formula, symmetry, case, method, remark, result, lab value
Al₃In₂N₅, "R3̄m, no. 166", lattice fixed to that of Sc₃In₂N₅, r²SCAN, -, calculated smallest direct gap 1.536 eV, -
Sb2S3, -, "sheet, +1.2% uniaxial strain along a shortest lattice vector", HSE06@PBE, -, calculated smallest direct gap 1.379 eV, -
mu-Nb₇Fe₆, -, -, r²SCAN, -, magnetic moment 0.74 μB per atom, -
Mg₂MnZnO₄, "P4mm, no. 99", -, SevenNet-l3i5 (machine-learned potential), not the ground state, arithmetic mean of the Voigt and Reuss shear moduli 65.36 GPa; Young's modulus (Voigt–Reuss–Hill average) 168.6 GPa; elastic stiffness constant C11 236.7 GPa; elastic stiffness constant C12 72.07 GPa; elastic stiffness constant C13 98.17 GPa; elastic stiffness constant C33 194.1 GPa, -
Pb₂SSe, "R3̄m, no. 166", -, PET-MAD-S 1.6 (machine-learned potential), -, volume 28.1 Å³/atom, -
gallium monophosphide, -, -, PBEsol, -, low-frequency dielectric constant 12.7, "static permittivity = 11.1 (zincblende, 300 K)"
Ba₂SrZr₃O₉, "Amm2, no. 38", -, PBE, -, volume 14.9 Å³/atom, -
CdZnSnO₄, "Pmc2₁, no. 26", at a pressure of 8 GPa, PBE, -, volume 11.7 Å³/atom, -
Sc₂Cd₃SnO₈, "Cm, no. 8", +3% strain applied along the [001] axis, r²SCAN, -, largest O–ligand distance in the first coordination shell 2.383 angstrom; average transverse strain -0.995 %, -
zinc-blende SiGe, -, +1% strain applied along the [111] axis, HSE06, -, calculated smallest direct gap 2.447 eV, -
FeNi₂Pt, "Pmmm, no. 47", -, r²SCAN, -, magnetic moment 1.22 μB per atom, -
Ta2O5, Pmm2, +3% uniaxial strain along [010], PBEsol, -, m_e* 0.53 m_e, -
rock-salt ytterbium(II) selenide, "Fm3̄m, no. 225", (001) in-plane biaxial strain of +1%, PBEsol, -, lowest zone-centre optic mode frequency (negative when imaginary) 127.6 cm^-1; average electronic part of the relative permittivity 6.083; orientationally averaged refractive index in the long-wavelength limit 2.466; birefringence (n_e − n_o) 0.008, -
antimonous chloride, "R3̄, no. 148", at a pressure of 1 GPa, optB88-vdW, -, m_e* 1.11 m_e, -
HfZr₂GeO₈, "P4̄m2, no. 115", -, vdW-DF-cx, -, calculated E_g 1.05 eV, -
ZrSeTe, -, "nanosheet, uniaxial ΔL/L_0 = +2% along the in-plane direction orthogonal to a shortest lattice vector", r²SCAN, -, average DOS within approximately ±0.2 eV of the Fermi level 0.161 states/eV per atom, -
Ba₂ZrTiO₆, "P4mm, no. 99", -1% strain applied along the [100] axis, PET-MAD-S 1.6 (machine-learned potential), -, lowest zone-centre optic mode frequency (negative when imaginary) 93.17 cm^-1, -
Ti₂CS₂, "I4/mmm, no. 139", -, LDA, doubtful: it relaxed to a cell whose proportions differ from the given one's by over 8%; without LO-TO splitting, top zone-centre optical mode 612 cm^-1, -
Al2PAs, P3m1, -1% biaxial strain in the (0001) plane, LDA, -, low-frequency dielectric constant 10.9, -
cubic perovskite barium metatitanate, -, -1% strain applied along the [001] axis, MACE-MPA-0 (machine-learned potential), -, strain-induced change in total energy 0.924 meV per atom; axial stress under uniaxial loading (tensile positive) -2.288 GPa, -
LuMn3Ni4O12, Im-3, -, r²SCAN, -, maximum local spin moment 3.810 μB, -
B₄N₃P, "R3̄m, no. 166", -, LDA, doubtful, hole effective mass (harmonic mean over directions) 1.029 m_e, -
paraelectric LiNbO3, R-3c, -, HSE06@PBE, -, calculated E_g 4.46 eV, LiNbO3 (R3c): band gap = 4.0 eV (approximate)
Al₂PSb, "R3m, no. 160", +2.4% shear deformation between [11̄00] and [112̄0], SevenNet-l3i5+D3(BJ) (machine-learned potential), -, strain-induced change in total energy 1.294 meV per atom; τ_shear 0.710 GPa, -